Q: What does r²SCAN+rVV10 give for triclinic Nb2TaLiO8 (space group P-1)?
A: The E_mix (ref. LiNb3O8 and LiTa3O8, both P21/c) is -0.149 meV per atom.